Computed values

compound; symmetry; case; theory; defect formation enthalpy ΔHf [eV]
Y₁₀Sn₃Te₃; P-62m, No. 189; neutral antisite Sn on the Te sublattice (SnTe), pure-element reservoirs, 32-atom supercell; PET-OMat-S (machine-learned potential); 0.5